According to r2SCAN+rVV10, AsPSe$_{3}$ [R3m] has an atomic volume of 22 Å^3/atom.